First-principles data

r2SCAN meta-GGA predicts that tetragonal MnTcO5 in I-4 has an energy of formation of -1.64 eV/atom.
r2SCAN meta-GGA gives a tetragonal Pt3Ga2Si4(113) slab in P4/mbm a surface energy of 1.16 J/m2.